Computed values

Q: What does r2SCAN+rVV10 give for a shorted capacitor of wurtzite Al0.67Sc0.33N (0001) between Mo(110) electrodes (8 cation planes thick, ordered alloy with zigzag chains of the rarer cation, bcc Mo strained to fit the film, abrupt single-domain model, with W in place of the metal of the electrode's first plane at its top interface, polarized away from the top interface) (remark: the same calculation in HSE06 missed its lab check)?
A: The electron SBH at the interface on the tail side of the polarization vector is 1.02 eV, the φBn at the interface where P points from the film into the electrode is 1.43 eV, the φBp at the interface where P points from the electrode into the film is 2.32 eV and the Schottky barrier for holes ΦBp (P toward the contact) is 1.90 eV.